{"compound": "Co2Pt2Ni3", "space_group": "C2/m", "method": "PBEsol", "wavenumber of the lowest-lying optical phonon at the Brillouin zone centre (negative if imaginary) [cm⁻¹]": 107.2}